{"compound": "cubic NaAu3SnTe4", "space_group": "No. 215", "method": "WC", "remark": "doubtful", "electronic density of states near the Fermi level (within about 0.2 eV) [states/eV per atom]": 0.560}
{"compound": "tetragonal Y3PdCu2", "space_group": "No. 123", "method": "DFT-HSE06", "electronic density of states near the Fermi level (within about 0.2 eV) [states/eV per atom]": 0.591, "VRH shear modulus G [GPa]": 37.73, "E_Hill [GPa]": 96.86, "second-order elastic constant C11 [GPa]": 134.6, "second-order elastic constant C12 [GPa]": 45.22, "second-order elastic constant C13 [GPa]": 46.83}
{"compound": "KAu2SbSe4", "space_group": "I-42m", "system": "on the lattice of KAg2SbSe4", "method": "DFT-HSE06", "electronic density of states near the Fermi level (within about 0.2 eV) [states/eV per atom]": 0.053}
{"compound": "monoclinic Ta2Cu", "space_group": "No. 11", "method": "DFT-PBEsol", "electronic density of states near the Fermi level (within about 0.2 eV) [states/eV per atom]": 0.938}
{"compound": "tetragonal Sc3TiRh2", "space_group": "No. 99", "method": "optB88-vdW", "electronic density of states near the Fermi level (within about 0.2 eV) [states/eV per atom]": 1.401}
{"compound": "cubic TiIr2Al", "space_group": "No. 225", "method": "DFT-HSE06", "electronic density of states near the Fermi level (within about 0.2 eV) [states/eV per atom]": 0.850, "mean Fermi velocity ⟨v_F⟩ [10⁵ m/s]": 2.634}
{"compound": "orthorhombic MoNi2", "space_group": "No. 63", "method": "r2SCAN+rVV10", "electronic density of states near the Fermi level (within about 0.2 eV) [states/eV per atom]": 0.785}
{"compound": "cubic Er3InO", "space_group": "No. 221", "system": "on the lattice of Sc3InO", "method": "DFT-r2SCAN", "electronic density of states near the Fermi level (within about 0.2 eV) [states/eV per atom]": 1.254, "spin polarization P close to the Fermi level [%]": -75.40, "max. atomic spin moment m_s [Bohr magnetons]": 2.689}
{"compound": "hexagonal ordered Sn0.5Ge0.5", "space_group": "No. 187", "method": "LDA (VWN)", "electronic density of states near the Fermi level (within about 0.2 eV) [states/eV per atom]": 0.062}
{"compound": "TiPtAuLi", "space_group": "I-4m2", "method": "DFT-PBEsol", "electronic density of states near the Fermi level (within about 0.2 eV) [states/eV per atom]": 0.677, "mean Fermi velocity ⟨v_F⟩ [10⁵ m/s]": 4.891, "VRH shear modulus G [GPa]": 33.37, "E_Hill [GPa]": 93.01, "ħω_p (directional average) [eV]": 5.396, "directionally averaged resistivity–mean free path product [10⁻¹⁶ Ω m²]": 8.534}
{"compound": "delafossite PtCoO2", "system": "at 15 GPa", "method": "HSE12s", "electronic density of states near the Fermi level (within about 0.2 eV) [states/eV per atom]": 0.055}
{"compound": "orthorhombic Zr3Sb", "space_group": "No. 59", "method": "TM", "electronic density of states near the Fermi level (within about 0.2 eV) [states/eV per atom]": 0.982}